Calculated properties

orthorhombic Rb2Pd3Se4 in #69 by r²SCAN+D3(BJ) -> V/N 26.2 Å3/atom
orthorhombic Ag2FeSiS4 in #42 by PBEsol+DMFT -> largest persistent d-electron local moment in the paramagnet 3.726 μB, largest unscreened (instantaneous) d-shell local moment 3.773 μB
CaZn2PCl3 in Pm by DFT (r2SCAN) -> computed VBM–CBM gap 2.27 eV
orthorhombic Zr2NiP in #38 by GAM -> V/N 16.3 Å3/atom
monoclinic Cu2Ga2SeS3 in #5 by hybrid DFT (HSE06) -> maximum zone-centre vibrational frequency of the computational cell 355.0 cm⁻¹, ΔE_mix vs. I-42d CuGaSe2 and I-42d CuGaS2 5.329 meV atom⁻¹
trigonal CaMg2PAs in #156 by DFT (r2SCAN) -> enthalpy of formation -1.14 eV atom⁻¹
monoclinic molybdenum diarsenide in #12, P = 5 GPa by DFT (PBEsol) (remark: without LO-TO splitting) -> highest Γ-point phonon frequency 327 cm⁻¹
rhombohedral Cs2AuCl in #160 by PET-MAD-S 1.6 (machine-learned potential) -> GH 4.66 GPa, Hill-averaged Young's modulus 12.33 GPa, C11 14.53 GPa, C12 8.56 GPa, C13 10.03 GPa, C33 21.28 GPa